Computed values

When the fifth intermediate in the aqueous cleavage of the Si-N bond of Si(NH2)2(OH)-N(SiH3)2 (a cluster model of silicon nitride) by two HF (3 further explicit waters, etchant at 1 mol/L, its parts already together, associative path; at this point: adduct) is calculated with B3LYP-D4/C-PCM, the Si–N_LG distance (LG: leaving group) is 2.071 Å. When polar orthorhombic (Pca21) Hf0.75Zr0.25O2 with Mg on 3.12% of the cation sites and compensating vacancies on 1.56% of the O sites (stress-free, one quasi-random Hf23Zr8MgO63 cell, uniform polarization reversal with oxygen crossing the cation planes, through Pbcm) is calculated with PBEsol (remark: the same calculation in r2SCAN+rVV10 missed its lab check; real films switch at far lower fields), the intrinsic coercive field from the maximum slope of the switching path, forward is 16.7 MV/cm and the Ec,int from the path's maximum slope, backward direction is 16.9 MV/cm.